First-principles data

formula & space group & theory & formation enthalpy [eV/atom] \\
\hline
orthorhombic Br$_{3}$ClCs$_{2}$Hg & Immm, orthorhombic & r2SCAN & -1.6 \\